DFT results

Calculations on breakdown of Al(CH$_3$)Br$_2$ already adsorbed on molybdenum (321) into AlBr$_2$* and CH$_3$* with optB88-vdW//rev-vdW-DF2 (remark: the same calculation in rev-vdW-DF2 missed its lab check; only an estimate, as no saddle converged; a reactant or product has no intact minimum) yield an apparent activation energy relative to the gas-phase reactant of -1.76 eV. Calculations on the reaction Ru(PhEt)(chd)* → Ru(cyclo[C(CHCH3)CHCHCHCHCH])(chd)* + H* on Ru(0001) precovered with 0.6 PhEt per nm² (1.59 nm² cell, PhEt: ethylbenzene, chd: 1,3-cyclohexadiene) with optB88-vdW//rev-vdW-DF2 (remark: the same calculation in rev-vdW-DF2 missed its lab check on clean surfaces' barriers; any barrier to entering the layer is left out) yield an apparent activation energy relative to the gas-phase reactant of -1.22 eV. Calculations on the reaction Rh(acac)(CO)2* → Rh(CO)2* + acac* on Rh(111) precovered with 10.2 O per nm² (1.57 nm² cell, acac: acetylacetonate) with RPBE//rev-vdW-DF2 (remark: a lower path may have been missed; any barrier to entering the layer is left out) yield an apparent activation energy relative to the gas-phase reactant of 2.23 eV.